Simulation summary

BeSiSb₂(103) surface [No. 122]; r2SCAN+rVV10 (remark: may be polar); surface energy σ 1.05 J/m2